Calculated properties

HSE gives orthorhombic Br₅ClRb₂W (space group No. 42) a calculated Eg of 1.19 eV.

HSE predicts that monoclinic BaSnTe₂ (space group No. 14) has a calculated Eg of 1.88 eV.

HSE predicts that orthorhombic FePtRh₂ (space group No. 25) has a calculated Eg of 0.00 eV.

HSE gives monoclinic Hf₃P₄Pd₄ (space group No. 6) a calculated Eg of 0.00 eV.

HSE predicts that monoclinic Ge₂O₆SnZn (space group No. 15) has a calculated Eg of 3.33 eV.

HSE gives NaLiZnP2O7 (space group C2221) a calculated Eg of 6.39 eV.

HSE predicts that monoclinic Cl₅LiPa (space group No. 15) has a calculated Eg of 3.34 eV.

r²SCAN+U predicts that monoclinic Ca₂Cu(AsO₄)₂·2H₂O (space group No. 14) has a calculated Eg of 2.72 eV.

r²SCAN predicts that orthorhombic GaNi₄P (space group No. 26) has a calculated Eg of 0.00 eV.

HSE predicts that monoclinic O₆TaYb₃ (space group No. 12) has a calculated Eg of 0.96 eV.

HSE gives tetragonal F₄PdSr (space group No. 140) a calculated Eg of 3.61 eV.

r²SCAN gives ThTc2 (space group P63/mmc) a calculated Eg of 0.00 eV. Experiment gives it a band gap of 0 eV (C-14, a metal, no gap).